Computed values

Crystal	Symmetry	Case	Method	Computed lowest direct bandgap [eV]
orthorhombic silver dicyanamide	Cmcm, No. 63	uniaxial strain ε = -1% along [001]	HSE06	4.577
rhombohedral Mg4Hg3S6Se	R3m, No. 160	-	HSE06	1.553